crystal; symmetry; method; color coordinate L*; CIELAB a*; CIELAB yellow-blue coordinate b*; CIELAB chroma C*
Ir5Ga3; Cmmm; r2SCAN meta-GGA; 78; 0.00; 1; 1
tetragonal DyRh2B2C; I4/mmm; r2SCAN meta-GGA; 76; 0.00; -2; 2
SrMgPd; P-62m; r2SCAN meta-GGA; 83; 2; 16; 16
cubic BaCa3Cu; Pm-3m; r2SCAN meta-GGA; 78; 0.00; -4; 4
hexagonal Ba2ZnGe3; P63/mmc; r2SCAN meta-GGA; 72; 3; -1; 4
monoclinic Ca2Pd2Sn3; C2/m; r2SCAN meta-GGA; 79; 2; 2; 3
orthorhombic LaRhPt4; Cmmm; r2SCAN meta-GGA; 83; 0.00; 2; 2
orthorhombic Ca2Ru2Al; Immm; r2SCAN meta-GGA; 79; -1; 6; 6
MgZrAuZn; F-43m; r2SCAN meta-GGA; 75; -1; 5; 5
orthorhombic CaCu; Cmcm; r2SCAN meta-GGA; 86; -6; 11; 13
U2CoC2H; Immm; r2SCAN meta-GGA; 72; 2; -1; 3
orthorhombic BiPt3O6; Cmmm; r2SCAN meta-GGA; 62; 5; -3; 6
Sr2MgAg3Al4; P-4m2; r2SCAN meta-GGA; 86; -4; 22; 22
cubic TiCoPtIn; F-43m; r2SCAN meta-GGA; 77; 2; 1; 3
BaZn4Sn12; Im-3; r2SCAN meta-GGA; 86; 0.00; -1; 1
monoclinic La4GeTeS2; P2/m; r²SCAN+rVV10; 58; 2; -1; 2